PBEsol run on Ni3Co2 (Cmmm), on the lattice of Rh3Co2 finished: bulk modulus = 89 GPa
PBEsol run on BiMnO3 (R3) (remark: not the ground state) finished: volume = 11.9 Å³/atom
SevenNet-l3i5 (machine-learned potential) run on MnNi3Al2 (P4/mmm) (remark: without LO-TO splitting) finished: highest zone-center phonon = 291 cm-1
PBEsol+DMFT run on Sc2IrCo (P4/mmm), P4/mmm ordered phase, 33% dissimilar pairs finished: computed band gap = 0.00 eV
HSE06 run on BaGe5 (P6/mmm) (remark: without LO-TO splitting) finished: highest zone-center phonon = 202 cm-1
SevenNet-0 (machine-learned potential) run on CuTl5 (P4/mmm) finished: elastic constant C44 = 1.88 GPa, Poisson's ratio (Hill average) = 0.463, longitudinal speed of sound in a polycrystal = 1.737 km/s, transverse speed of sound in a polycrystal = 0.455 km/s, elastic Debye temperature = 51.24 K
PBEsol+DMFT run on Sr2Ru2CP2 (C2/m) finished: largest lasting moment of a d shell in the paramagnet = 0.044 μB, largest instantaneous moment of a d shell = 1.480 μB, mass enhancement of the quasiparticles = 1.064
rev-vdW-DF2 run on CdCu2ZnO4 (Pmmm) finished: reflectance at 589 nm = 22.79 %, refractive index at 589 nm = 1.914, extinction coefficient at 589 nm = 1.194, refractive index at 193 nm = 1.325, extinction coefficient at 193 nm = 1.248
r2SCAN run on ZnCu7 (Fm-3m) finished: formation energy = -0.03 eV/atom
r2SCAN run on Co4CuSn5 (P4/mmm) (remark: doubtful) finished: formation energy = 0.29 eV/atom
r2SCAN run on PbGe3Se2Te2 (Fmm2) finished: density = 6.077 g/cm³, mean distance to the nearest neighbour = 2.734 Å, lattice constant a = 8.219 Å, lattice constant b = 11.90 Å, lattice constant c = 9.367 Å, mean distance from the Ge site to its 6 nearest neighbours = 3.092 Å
PBEsol run on CaAu4Hg2 (I4/mmm) finished: formation energy = -0.30 eV/atom
PBEsol run on CsKH2I4 (I422) finished: elastic Debye temperature = 97.89 K
PBEsol run on Sc3InGa2Al4P10 (C2) finished: formation energy = -0.57 eV/atom
HSE06 run on CoNi4Ru2Al4 (P3m1), [11-20]–[1-100] shear strain: +1.5% finished: magnetic moment = 0.44 μB/atom
LDA run on Cu2TiSe2Te (Imm2), -3% biaxial strain in the (001) plane finished: computed smallest direct gap = 0.399 eV
HSE06 run on ordered CdS0.5Se0.5 (Fddd) finished: volume = 21.7 Å³/atom
DD-RSH-CAM run on Zn2MoO4 (C2/c) (remark: doubtful: the cell may not be fully relaxed) finished: computed smallest direct gap = 1.139 eV
PET-MAD-S 1.6 (machine-learned potential) run on MgZn3SeTe3 (P3m1) finished: lowest optical phonon at the zone centre (negative if imaginary) = 32.05 cm⁻¹
MACE-MPA-0 (machine-learned potential) run on PdCoSi4 (R-3m) finished: formation energy = -0.33 eV/atom
PBEsol run on Cd4SnSiO8 (P2/m) (remark: doubtful) finished: hole mass (harmonic mean over directions) = 4.884 m_e
MACE-MPA-0 (machine-learned potential) run on RuPt3GeSi3 (R3) finished: lowest optical phonon at the zone centre (negative if imaginary) = 56.11 cm⁻¹
PBEsol run on Co2Pd2Fe (I4mm) finished: density of states within about 0.2 eV of the Fermi level = 0.831 states/eV per atom, spin polarisation near the Fermi level = -58.66 %, shear modulus (Hill average) = 82.34 GPa, Young's modulus (Hill average) = 218.7 GPa, elastic constant C11 = 346.4 GPa, elastic constant C12 = 100.6 GPa
MACE-MPA-0 (machine-learned potential) run on IrCu2Al3 (P-3m1) finished: volume = 13.4 Å³/atom
r2SCAN run on Mo2Ga3Si (Fdd2) finished: formation energy = -0.04 eV/atom
r2SCAN run on R-Nb2O5 (C2/m), ε_[001] = -1.2%, uniaxial finished: hole mass (harmonic mean over directions) = 1.909 m_e, energy relative to the unstrained cell = 1.627 meV/atom, uniaxial stress, positive in tension = -2.877 GPa
PET-OMAD-S (machine-learned potential) run on ordered Mg0.8Zn0.2S (R3m) finished: elastic constant C44 = 15.59 GPa, Poisson's ratio (Hill average) = 0.352, longitudinal speed of sound in a polycrystal = 5.874 km/s, transverse speed of sound in a polycrystal = 2.804 km/s, elastic Debye temperature = 335.8 K
r2SCAN+rVV10 run on TlPdF3 (Pm-3m) finished: formation energy = -1.62 eV/atom
TM run on LiAsO2 (P21/m) finished: computed band gap = 2.80 eV
B3LYP run on La2Si2O7 (Fd-3m) finished: computed band gap = 6.13 eV
MS-B86bl run on PdNi4In (P-6m2) (remark: doubtful: it includes the strain energy of another functional's geometry) finished: formation energy = 0.12 eV/atom
vdW-DF-C09 run on NbVSi3C5 (P3m1) finished: density of states within about 0.2 eV of the Fermi level = 0.349 states/eV per atom